Computed values

InSiTe3 (No. 162), +2.4% biaxial strain in the (0001) plane; r2SCAN+D3(BJ); softest optical mode frequency at q = 0 (negative if unstable): 36.22 cm-1
magnesium dioxide (No. 205), -1.5% uniaxial strain along [001]; MACE-MPA-0 (machine-learned potential); softest optical mode frequency at q = 0 (negative if unstable): 175.8 cm-1
ZnBe3SeTe3 (No. 6), +2% biaxial strain in the (100) plane; GGA-PBEsol; softest optical mode frequency at q = 0 (negative if unstable): 54.65 cm-1
IrKCs2H6 (No. 225); HSE; softest optical mode frequency at q = 0 (negative if unstable): 67.74 cm-1
AlIn4PAs4 (No. 44); PET-OMAD-S (machine-learned potential); softest optical mode frequency at q = 0 (negative if unstable): 43.32 cm-1
RbK2NaBr4 (P2/m), +3% biaxial strain in the (001) plane; r2SCAN+D3(BJ)-ATM; softest optical mode frequency at q = 0 (negative if unstable): 36.86 cm-1; mean clamped-ion dielectric constant: 2.494; zero-frequency electronic refractive index (directional average): 1.579
Mg2Sr2SiGe (No. 99), -2.25% uniaxial strain along [110]; GGA-PBEsol; softest optical mode frequency at q = 0 (negative if unstable): 94.07 cm-1
LiBeAs (P4/nmm), +1.5% biaxial strain in the (100) plane; GGA-PBEsol; softest optical mode frequency at q = 0 (negative if unstable): 112.3 cm-1; directionally averaged lattice thermal conductivity κL at 300 K: 7.501 W/m-K; basal-plane (⊥ c) lattice thermal conductivity at T = 300 K: 9.587 W/m-K; lattice thermal conductivity parallel to c (300 K): 3.329 W/m-K; average κL at 300 K (isotopically pure): 7.516 W/m-K
PtRhWV (No. 47); HSE12; softest optical mode frequency at q = 0 (negative if unstable): 117.1 cm-1
AlGa3As2Sb2 (No. 25); LDA+SOC; softest optical mode frequency at q = 0 (negative if unstable): 50.46 cm-1
Cd2SeS (No. 12); GGA-PBEsol; softest optical mode frequency at q = 0 (negative if unstable): -30.74 cm-1
Al5P2As3 (Cm), at 6 GPa; r²SCAN; softest optical mode frequency at q = 0 (negative if unstable): 88.13 cm-1
KC2O2 (C2/m), on the lattice of RbC2O2; GGA-PBEsol; softest optical mode frequency at q = 0 (negative if unstable): 62.09 cm-1; mean clamped-ion dielectric constant: 2.506; zero-frequency electronic refractive index (directional average): 1.583
K2NaP (No. 225); GGA-PBEsol; softest optical mode frequency at q = 0 (negative if unstable): 28.14 cm-1
W4Nb2TaTi (No. 12); PET-OMat-S (machine-learned potential); softest optical mode frequency at q = 0 (negative if unstable): 120.7 cm-1
HfAg5 (P4/mmm), +2% biaxial strain in the (001) plane; HSE; softest optical mode frequency at q = 0 (negative if unstable): 53.24 cm-1
double perovskite La2MgGeO6, at 5 GPa; PBE0; softest optical mode frequency at q = 0 (negative if unstable): 39.21 cm-1
Sn2Au (No. 166), +0.75% shear strain between [11-20] and [0001]; SOGGA; softest optical mode frequency at q = 0 (negative if unstable): 102.8 cm-1
elemental selenium (No. 12), at 4 GPa; r2SCAN+D3(BJ); softest optical mode frequency at q = 0 (negative if unstable): -120.7 cm-1
TaHfB4 (No. 71); GGA-PBEsol; softest optical mode frequency at q = 0 (negative if unstable): 155.6 cm-1; λep: 0.359; mean free path le of conduction electrons at 300 K: 15.22 nm
PdNiMg2 (No. 225); LDA; softest optical mode frequency at q = 0 (negative if unstable): 134.3 cm-1
AgY2Cd (No. 123), -2.4% biaxial strain in the (001) plane; MACE-MPA-0 (machine-learned potential); softest optical mode frequency at q = 0 (negative if unstable): 80.38 cm-1
Cs2Mg2PAs (P4mm); GGA-PBEsol; softest optical mode frequency at q = 0 (negative if unstable): 59.14 cm-1
PtNiCu6 (P4/mmm); GGA-PBEsol; softest optical mode frequency at q = 0 (negative if unstable): 105.6 cm-1; ab-plane electron-phonon resistivity at 300 K: 3.647 micro-ohm cm; phonon-limited resistivity along the c axis at 300 K: 3.569 micro-ohm cm; λep: 0.113; mean free path le of conduction electrons at 300 K: 25.82 nm